PtSSe, sheet by r2SCAN+rVV10 (remark: doubtful) → ionization potential 6.64 eV
Bi1 Sb1 Se1 Te2, two-dimensional crystal by optB86b-vdW (remark: doubtful) → ionization potential 5.23 eV
In2 Se1 Te1, two-dimensional crystal, bilayer, 180° twist, Se on top of Te by PBE+D3(BJ) (remark: doubtful) → ionization potential 5.02 eV
GaSe, sheet, two layers, turned 180°, Se over Se by PBE+D3(BJ) → ionization potential 5.60 eV
moly disulfide (MoS₂), two-dimensional crystal, bilayer, 180° twist, S on top of Mo by LAK → ionization potential 5.65 eV
Sb2 Se1 Te2, two-dimensional crystal, 180°-twisted bilayer with Se directly above non-interfacial Te by GGA-PBEsol (remark: doubtful) → ionization potential 4.47 eV
indium(II) sulfide (InS), two-dimensional crystal, bilayer, 180° twist, S on top of S by optB88-vdW → ionization potential 6.48 eV
Sb2 Se2 Te1, two-dimensional crystal, parallel-stacked bilayer, Se on top of Se by PBE+D3(BJ) (remark: doubtful) → ionization potential 4.55 eV